Relaxed structures from a DFT study of the reaction Si2H6(g) → Si2H5* + H* (dissociative adsorption) at the two atoms of one dimer (bare Si and bare Si) on clean Si(001)-2×1, with one P atom in the nearest like top site that isn't bonded to the site

They can include metastable forms and reference structures, such as a clean host or a free molecule. Learned potentials proposed many of the starting structures, and made any amorphous part.

A slab (H38PSi113, net moment 1 μB), relaxed in r2SCAN+rVV10 with the first 64 atoms held:
152
Lattice="15.3748 0 0 0 15.3748 0 0 0 27.5" pbc="T T F"
H 1.922 0.789 6
H 5.766 0.789 6
H 9.609 0.789 6
H 13.453 0.789 6
H 1.922 3.055 6
H 5.766 3.055 6
H 9.609 3.055 6
H 13.453 3.055 6
H 1.922 4.633 6
H 5.766 4.633 6
H 9.609 4.633 6
H 13.453 4.633 6
H 1.922 6.899 6
H 5.766 6.899 6
H 9.609 6.899 6
H 13.453 6.899 6
H 1.922 8.476 6
H 5.766 8.476 6
H 9.609 8.476 6
H 13.453 8.476 6
H 1.922 10.742 6
H 5.766 10.742 6
H 9.609 10.742 6
H 13.453 10.742 6
H 1.922 12.32 6
H 5.766 12.32 6
H 9.609 12.32 6
H 13.453 12.32 6
H 1.922 14.586 6
H 5.766 14.586 6
H 9.609 14.586 6
H 13.453 14.586 6
Si 1.922 1.922 6.968
Si 5.766 1.922 6.968
Si 9.609 1.922 6.968
Si 13.453 1.922 6.968
Si 1.922 5.766 6.968
Si 5.766 5.766 6.968
Si 9.609 5.766 6.968
Si 13.453 5.766 6.968
Si 1.922 9.609 6.968
Si 5.766 9.609 6.968
Si 9.609 9.609 6.968
Si 13.453 9.609 6.968
Si 1.922 13.453 6.968
Si 5.766 13.453 6.968
Si 9.609 13.453 6.968
Si 13.453 13.453 6.968
Si 0 1.922 8.327
Si 3.844 1.922 8.327
Si 7.687 1.922 8.327
Si 11.531 1.922 8.327
Si 0 5.766 8.327
Si 3.844 5.766 8.327
Si 7.687 5.766 8.327
Si 11.531 5.766 8.327
Si 0 9.609 8.327
Si 3.844 9.609 8.327
Si 7.687 9.609 8.327
Si 11.531 9.609 8.327
Si 0 13.453 8.327
Si 3.844 13.453 8.327
Si 7.687 13.453 8.327
Si 11.531 13.453 8.327
Si 3.88 0.001 9.695
Si 7.649 -0.001 9.691
Si 11.57 0 9.679
Si 15.327 0.001 9.679
Si 3.881 3.844 9.671
Si 7.654 3.844 9.671
Si 11.586 3.843 9.683
Si 15.339 3.844 9.697
Si 3.876 7.686 9.693
Si 7.649 7.689 9.686
Si 11.573 7.688 9.676
Si 15.324 7.685 9.676
Si 3.886 11.53 9.677
Si 7.649 11.531 9.675
Si 11.567 11.53 9.696
Si 15.334 11.532 9.693
Si 1.905 -0.001 10.943
Si 1.938 3.847 10.948
Si 9.615 3.844 10.92
Si 1.9 7.684 10.939
Si 9.617 7.703 10.935
Si 1.933 11.533 10.94
Si 9.595 11.528 10.948
Si 9.616 15.365 10.945
Si 13.447 0.004 11.136
Si 5.766 3.841 11.108
Si 13.447 7.683 11.136
Si 5.77 11.533 11.124
Si 5.77 0.001 11.16
Si 13.458 3.849 11.168
Si 5.769 7.685 11.15
Si 13.452 11.524 11.164
Si 9.642 1.925 12.237
Si 9.659 5.769 12.22
Si 1.923 1.921 12.269
Si 1.923 5.767 12.275
Si 1.91 9.61 12.257
Si 9.613 9.611 12.277
Si 9.605 13.448 12.274
Si 1.924 13.452 12.272
Si 5.765 1.949 12.544
Si 5.764 5.74 12.535
Si 5.77 9.618 12.541
Si 13.445 1.916 12.564
Si 13.446 5.78 12.573
Si 13.453 9.588 12.563
Si 5.769 13.44 12.553
Si 13.456 13.463 12.553
Si 7.83 2.046 13.739
Si 7.843 5.654 13.699
Si 0.108 1.813 13.805
Si 11.395 1.849 13.793
Si 3.74 2.032 13.803
Si 3.737 5.658 13.791
Si 0.113 5.894 13.821
Si 11.388 5.869 13.798
Si 0.114 9.478 13.816
Si 11.42 9.481 13.819
Si 3.726 9.716 13.754
Si 7.799 9.7 13.79
Si 3.744 13.332 13.805
Si 7.794 13.351 13.808
Si 11.424 13.547 13.799
Si 0.11 13.559 13.808
Si 0.981 3.853 14.529
Si 0.984 11.517 14.53
Si 10.553 11.516 14.534
Si 2.871 15.368 14.536
Si 8.679 0.013 14.551
Si 2.934 7.692 14.641
Si 8.649 7.669 14.616
Si 10.697 3.857 14.794
P 8.388 3.864 15.046
Si 10.894 0.006 15.21
Si 3.204 3.846 15.248
Si 3.214 11.506 15.243
Si 8.33 11.522 15.243
Si 0.649 0 15.259
Si 0.641 7.687 15.322
Si 10.908 7.673 15.292
H 3.914 7.995 16.227
H 7.474 7.366 16.278
H 4.329 5.937 17.438
H 6.981 9.476 17.369
Si 4.543 7.4 17.496
Si 6.808 8.01 17.486
H 3.805 8.016 18.623
H 7.495 7.478 18.687
